{"compound": "B at the Σ5 (310)[001] symmetric tilt grain boundary in bcc Mo", "system": "at interstitial sites, 1.27 atoms nm⁻² of solute", "method": "r2SCAN + Landauer transport", "remark": "this method missed its lab check on pure metals' clean boundaries", "specific resistance added to the clean boundary's [fΩ m²]": 0.034, "specific resistance [fΩ m²]": 0.701, "mean electron reflection probability [%]": 46.2, "Landauer conductance per area [×10¹⁵ S/m²]": 0.6596}
{"compound": "P at the Σ9 (221)[1-10] symmetric tilt grain boundary in fcc Ir", "system": "at interstitial sites, 4.51 atoms nm⁻² of solute", "method": "PBEsol+SOC + Landauer transport", "remark": "the same calculation in r2SCAN missed its lab check on pure metals' clean boundaries; may not be converged", "specific resistance added to the clean boundary's [fΩ m²]": 0.049, "specific resistance [fΩ m²]": 0.721, "mean electron reflection probability [%]": 57.5, "Landauer conductance per area [×10¹⁵ S/m²]": 0.7972}
{"compound": "W at the Σ9 (221)[1-10] symmetric tilt grain boundary in fcc Cu", "system": "substitutional solute on the Cu site, 2.61 atoms nm⁻²", "method": "r2SCAN + Landauer transport", "remark": "this method missed its lab check on pure metals' clean boundaries; may not be converged", "specific resistance added to the clean boundary's [fΩ m²]": 1.04, "specific resistance [fΩ m²]": 1.29, "mean electron reflection probability [%]": 59.5, "Landauer conductance per area [×10¹⁵ S/m²]": 0.4620}
{"compound": "Mo at the (11-24)[1-100] symmetric tilt grain boundary in hcp Ru", "system": "substitutional solute on the Ru site, 1.55 atoms nm⁻²", "method": "PBEsol + Landauer transport", "remark": "the same calculation in r2SCAN missed its lab check on pure metals' clean boundaries; may not be converged", "specific resistance added to the clean boundary's [fΩ m²]": -0.005, "specific resistance [fΩ m²]": 0.736, "mean electron reflection probability [%]": 56.3, "Landauer conductance per area [×10¹⁵ S/m²]": 0.7656}
{"compound": "O interstitial at the Σ3 (112)[1-10] symmetric tilt grain boundary of CsCl-type RuAl", "system": "areal solute density 2.29 atoms/nm²", "method": "r2SCAN + Landauer transport", "remark": "this method missed its lab check on pure metals' clean boundaries", "specific resistance added to the clean boundary's [fΩ m²]": 0.302, "specific resistance [fΩ m²]": 0.957, "mean electron reflection probability [%]": 56.7, "Landauer conductance per area [×10¹⁵ S/m²]": 0.5924}
{"compound": "Al at the Σ9 (221)[1-10] symmetric tilt grain boundary in fcc Rh", "system": "substitutional solute on the Rh site, 4.62 atoms nm⁻²", "method": "LAK + Landauer transport", "remark": "the same calculation in r2SCAN missed its lab check on pure metals' clean boundaries; may not be converged", "specific resistance added to the clean boundary's [fΩ m²]": 0.269, "specific resistance [fΩ m²]": 0.665, "mean electron reflection probability [%]": 60.2, "Landauer conductance per area [×10¹⁵ S/m²]": 0.9051}
{"compound": "Ni substituting for Al at the Σ3 (111)[1-10] symmetric tilt grain boundary in CsCl-type NiAl", "system": "7.04 solute atoms per nm²", "method": "r2SCAN + Landauer transport", "remark": "this method missed its lab check on pure metals' clean boundaries; may not be converged", "specific resistance added to the clean boundary's [fΩ m²]": 0.56, "specific resistance [fΩ m²]": 1.26, "mean electron reflection probability [%]": 57.6, "Landauer conductance per area [×10¹⁵ S/m²]": 0.4575}
{"compound": "substitutional Ni on Sc sites at the Σ5 (210)[001] STGB in L1₂ Al3Sc", "system": "areal solute density 2.68 atoms/nm²", "method": "r2SCAN + Landauer transport", "remark": "this method missed its lab check on pure metals' clean boundaries; may not be converged", "specific resistance added to the clean boundary's [fΩ m²]": 0.9, "specific resistance [fΩ m²]": 2.43, "mean electron reflection probability [%]": 58.3, "Landauer conductance per area [×10¹⁵ S/m²]": 0.2399}